Computed values

## dicalcium manganate [Pbam], (010)-oriented surface, 4.6 Å film
r2SCAN+rVV10 results
max. atomic spin moment ms: 2.688 μ_B

## Rb2ReCl6 [Fm-3m]
LDA (VWN) results
remark: not the ground state
max. atomic spin moment ms: 1.866 μ_B

## MnBiO4 [I4_1/amd]
DFT-HSE06 results
max. atomic spin moment ms: 1.829 μ_B

## rutile (titanium dioxide), rhenium incorporated on the titanium sublattice, 1 in 16
DFT-r2SCAN results
remark: doubtful: two programs disagree under PBEsol
max. atomic spin moment ms: 1.502 μ_B

## RuCoCu [P-3m1], (10-10)-oriented surface, 4.5 Å film
HSE12 results
max. atomic spin moment ms: 2.330 μ_B

## RaCrS2 [P4/nmm]
HSE12s results
max. atomic spin moment ms: 3.498 μ_B

## beta-strontium orthosilicate, rhenium incorporated on the strontium sublattice (17-fold site), 1 in 16
DFT-HSE06 results
remark: doubtful: two programs disagree under PBEsol
max. atomic spin moment ms: 1.804 μ_B

## InNiO3 [R3c], (11-20)-oriented surface, 7.8 Å film
PBEsol+U results
max. atomic spin moment ms: 1.240 μ_B

## InGaCrAlO6 [R3]
DFT-HSE06 results
max. atomic spin moment ms: 2.582 μ_B

## MgLa2VO6 [R-3], (11-20)-oriented surface, 5.5 Å film
HISS results
remark: doubtful: the result may have an error that comes from the set-up or the analysis
max. atomic spin moment ms: 0.787 μ_B

## MnGeO3 [C2/c], (001) surface, 10.3 Å film
HISS results
remark: not the ground state
max. atomic spin moment ms: 4.480 μ_B

## Ba2SrO3 [Fddd], N substituting for O (site 1 of 2), 1 in 12
vdW-DF-cx results
remark: doubtful: differences from other cells or methods may come from unequal k-meshes, smearings or other settings
max. atomic spin moment ms: 0.718 μ_B

## MgVO3 [Cmcm]
BEEF-vdW results
max. atomic spin moment ms: 0.994 μ_B

## EuPtGe3 [I4mm]
TASK results
max. atomic spin moment ms: 6.512 μ_B

## CoO8Cl2 [R-3], 2D slab, 1 layer
DFT (LDA) results
max. atomic spin moment ms: 2.543 μ_B

## 3R-copper aluminum oxide, titanium incorporated on the aluminum sublattice, 1 in 16
DFT-r2SCAN results
remark: doubtful: the run may have ended in a false, metastable or unconverged electronic or spin state
max. atomic spin moment ms: 0.735 μ_B